DFT results

Task: estimate the the Boltzmann equation for a metal (on r2SCAN's electron-phonon coupling, with PBEsol's spin-orbit correction) result for V2IrC in P63/mmc.
Answer: electronic mean free path ℓ at T = 300 K from r²SCAN, with any spin–orbit coupling correction included 5.0 nm, ρph(300 K) 22.22 micro-ohm cm, electrical resistivity of a square nanowire 8 nm wide at 300 K (r2SCAN, with any SOC correction) 27.5 micro-ohm cm, Drude momentum relaxation time of electrons at 300 K in r2SCAN, with any spin-orbit coupling correction included 10.9 fs, resistivity anisotropy ρ_max/ρ_min (r2SCAN, with any spin-orbit correction) 1.58 and minimum over directions of the phonon-limited resistivity ρ at 300 K (r2SCAN, with SOC correction if any) 19.51 micro-ohm cm